DFT results

Crystal & System & Method & Remark & Energy relative to 0.937 rutile TiO2 + 0.063 rutile GeO2 [meV per formula unit] \\
\hline
Ge-doped rutile TiO$_2$ (1 Ge replacing Ti in 16 formula units) & stress σ = 0 & HSE06 on r²SCAN+rVV10 geometries & not checked against measurements & 10.9 \\